Calculated properties

crystal	symmetry	theory	result
Ruddlesden–Popper K3Cd2F7	I4/mmm	r²SCAN	electrons per atom (filled shells, K 3p) 6.0; band centre from the valence band top (filled shells, K 3p) -11.04 eV; electrons per atom (filled shells, Cd 4d) 9.9; band centre from the valence band top (filled shells, Cd 4d) -5.11 eV; electrons per atom (filled shells, F 2p) 5.8; band centre from the valence band top (filled shells, F 2p) -1.93 eV
CeHBr2	R3m	r2SCAN+rVV10	electrons per atom (filled shells, Ce 5d) 1.8; electrons per atom (filled shells, Ce 4f) 1.2; band centre from the valence band top (filled shells, Ce 4f) -0.25 eV; electrons per atom (filled shells, H 1s) 1.1; band centre from the valence band top (filled shells, H 1s) -3.34 eV; electrons per atom (filled shells, Br 4p) 5.3
ScIrSn2	Cmcm	r²SCAN	electrons per atom (filled shells, Sc 3d) 1.8; band centre from the Fermi level (filled shells, Sc 3d) -2.47 eV; electrons per atom (filled shells, Ir 5d) 8.2; band centre from the Fermi level (filled shells, Ir 5d) -3.41 eV; electrons per atom (filled shells, Sn 5s) 1.3; band centre from the Fermi level (filled shells, Sn 5s) -8.62 eV
La4SnSbO	No. 63	r2SCAN+rVV10	electrons per atom (filled shells, O 2p) 4.7; band centre from the Fermi level (filled shells, O 2p) -5.10 eV
YGaO3	C2/c	r²SCAN	electrons per atom (filled shells, O 2p) 5.0; band centre from the valence band top (filled shells, O 2p) -1.88 eV
CaLa2Pt	R3m	r²SCAN	electrons per atom (filled shells, La 5d) 2.2; band centre from the Fermi level (filled shells, La 5d) -1.92 eV; electrons per atom (filled shells, La 4f) 0.2; band centre from the Fermi level (filled shells, La 4f) -2.42 eV; electrons per atom (filled shells, Pt 5d) 8.8; band centre from the Fermi level (filled shells, Pt 5d) -4.01 eV
MnRh4Ga3	No. 47	r²SCAN	electrons per atom (filled shells, Mn 3d) 5.5; band centre from the Fermi level (filled shells, Mn 3d) -3.02 eV; electrons per atom (filled shells, Rh 4d) 8.4; band centre from the Fermi level (filled shells, Rh 4d) -2.92 eV; electrons per atom (filled shells, Ga 4s) 1.0; band centre from the Fermi level (filled shells, Ga 4s) -7.89 eV
Sc5VN6	No. 12	r²SCAN	electrons per atom (filled shells, Sc 3d) 1.4; band centre from the Fermi level (filled shells, Sc 3d) -3.45 eV; electrons per atom (filled shells, V 3d) 3.3; band centre from the Fermi level (filled shells, V 3d) -2.50 eV; electrons per atom (filled shells, N 2p) 4.3; band centre from the Fermi level (filled shells, N 2p) -3.49 eV
RbLiU2Se5	No. 140	r2SCAN+rVV10	electrons per atom (filled shells, Rb 4p) 6.0; band centre from the valence band top (filled shells, Rb 4p) -10.86 eV; electrons per atom (filled shells, U 6d) 2.4; electrons per atom (filled shells, U 5f) 2.9; band centre from the valence band top (filled shells, U 5f) -0.88 eV; electrons per atom (filled shells, Se 4p) 4.6
RaGa2Sb2O7	No. 155	r²SCAN	electrons per atom (filled shells, Sb 5p) 1.6; band centre from the valence band top (filled shells, Sb 5p) -2.90 eV; electrons per atom (filled shells, O 2p) 5.0; band centre from the valence band top (filled shells, O 2p) -2.33 eV
CoV2O6·4H2O	No. 15	r2SCAN+U	electrons per atom (filled shells, Co 3d) 7.1; band centre from the valence band top (filled shells, Co 3d) -2.32 eV; electrons per atom (filled shells, V 3d) 2.9; band centre from the valence band top (filled shells, V 3d) -3.87 eV; electrons per atom (filled shells, O 2p) 4.9; band centre from the valence band top (filled shells, O 2p) -3.44 eV
La2Pd4SnP3	No. 115	r²SCAN	electrons per atom (filled shells, La 5d) 2.1; band centre from the Fermi level (filled shells, La 5d) -2.75 eV; electrons per atom (filled shells, La 4f) 0.2; band centre from the Fermi level (filled shells, La 4f) -2.07 eV; electrons per atom (filled shells, Pd 4d) 9.2; band centre from the Fermi level (filled shells, Pd 4d) -3.57 eV
Ce6Mg23Si	No. 225	r²SCAN	electrons per atom (filled shells, Ce 5d) 2.8; band centre from the Fermi level (filled shells, Ce 5d) -1.23 eV; electrons per atom (filled shells, Ce 4f) 1.1; band centre from the Fermi level (filled shells, Ce 4f) -0.45 eV; electrons per atom (filled shells, Si 3p) 3.0; band centre from the Fermi level (filled shells, Si 3p) -1.49 eV
MnHf4(PO4)6	R-3	r2SCAN+U	electrons per atom (filled shells, Mn 3d) 5.1; band centre from the valence band top (filled shells, Mn 3d) -2.05 eV; electrons per atom (filled shells, Hf 5d) 1.7; band centre from the valence band top (filled shells, Hf 5d) -4.01 eV; electrons per atom (filled shells, P 3p) 1.0; band centre from the valence band top (filled shells, P 3p) -5.14 eV
La2MnNi3As4	P-4m2	r²SCAN	electrons per atom (filled shells, La 5d) 2.2; electrons per atom (filled shells, La 4f) 0.2; band centre from the Fermi level (filled shells, La 4f) -2.03 eV; electrons per atom (filled shells, Mn 3d) 5.6; band centre from the Fermi level (filled shells, Mn 3d) -3.19 eV; electrons per atom (filled shells, Ni 3d) 8.9
C16H28CoN10O10	No. 2	r2SCAN+rVV10	electrons per atom (filled shells, N 2p) 3.0; band centre from the valence band top (filled shells, N 2p) -5.61 eV; electrons per atom (filled shells, H 1s) 0.5; band centre from the valence band top (filled shells, H 1s) -7.85 eV
MgTiSiO5	No. 1	r²SCAN	electrons per atom (filled shells, Ti 3d) 1.9; band centre from the valence band top (filled shells, Ti 3d) -3.21 eV; electrons per atom (filled shells, Si 3p) 0.9; band centre from the valence band top (filled shells, Si 3p) -4.27 eV; electrons per atom (filled shells, O 2p) 5.1; band centre from the valence band top (filled shells, O 2p) -2.51 eV
C3H5N9O3	No. 4	r2SCAN+rVV10	electrons per atom (filled shells, C 2p) 2.4; band centre from the valence band top (filled shells, C 2p) -4.92 eV; electrons per atom (filled shells, H 1s) 0.5; band centre from the valence band top (filled shells, H 1s) -5.46 eV; electrons per atom (filled shells, O 2p) 4.6; band centre from the valence band top (filled shells, O 2p) -2.31 eV
Sr2Pt3CuZn4	No. 115	r²SCAN	electrons per atom (filled shells, Pt 5d) 9.5; band centre from the Fermi level (filled shells, Pt 5d) -3.14 eV; electrons per atom (filled shells, Cu 3d) 9.8; band centre from the Fermi level (filled shells, Cu 3d) -2.97 eV; electrons per atom (filled shells, Zn 3d) 10; band centre from the Fermi level (filled shells, Zn 3d) -7.35 eV
FeNi4	No. 71	r²SCAN	electrons per atom (filled shells, Fe 3d) 6.6; band centre from the Fermi level (filled shells, Fe 3d) -3.33 eV; electrons per atom (filled shells, Ni 3d) 8.8; band centre from the Fermi level (filled shells, Ni 3d) -2.39 eV
MgAu6In	No. 139	r²SCAN	electrons per atom (filled shells, Au 5d) 9.7; band centre from the Fermi level (filled shells, Au 5d) -4.61 eV; electrons per atom (filled shells, In 5s) 1.3; band centre from the Fermi level (filled shells, In 5s) -6.39 eV; electrons per atom (filled shells, In 5p) 2.6; band centre from the Fermi level (filled shells, In 5p) -4.16 eV
Y2TiNbSi2	No. 115	r²SCAN	electrons per atom (filled shells, Y 4d) 2.1; band centre from the Fermi level (filled shells, Y 4d) -1.75 eV; electrons per atom (filled shells, Ti 3d) 2.8; band centre from the Fermi level (filled shells, Ti 3d) -1.25 eV; electrons per atom (filled shells, Nb 4d) 4.4; band centre from the Fermi level (filled shells, Nb 4d) -1.63 eV
Zn2GaAl	No. 123	r²SCAN	electrons per atom (filled shells, Al 3p) 2.6; band centre from the Fermi level (filled shells, Al 3p) -4.68 eV
Y4RuIn2	No. 12	r²SCAN	electrons per atom (filled shells, Y 4d) 1.9; band centre from the Fermi level (filled shells, Y 4d) -1.56 eV; electrons per atom (filled shells, Ru 4d) 7.5; band centre from the Fermi level (filled shells, Ru 4d) -2.00 eV; electrons per atom (filled shells, In 5s) 1.2; band centre from the Fermi level (filled shells, In 5s) -5.69 eV